We ran r2SCAN meta-GGA on ordered MgTe0.75Se0.25 (Pm-3m) and found that its net magnetization is 0.00 μB per atom. When Sc4BiS2 (Pnma) is calculated with r2SCAN meta-GGA, the formation enthalpy is -1.45 eV atom⁻¹.